Computed values

Crystal, Functional, Result
O/Sc(0001) at +2.2% strain, the mean of r2SCAN and BEEF-vdW, O adsorption energy at 1/4 ML -6.58 eV; change in work function at 1/4 ML 0.04 eV; energy of swapping the top two layers under oxygen 0.00 eV/atom
"Si(001)/SiO₂ interface (model A) with Si hopping via O-Si⁴⁺-O around site 32 (θ(Si-O-Si) = 167°, 165°)", PET-MAD (a learned potential), formation energy relative to the atom in crystalline Si 4.66 eV; energy change in the hop 0.254 eV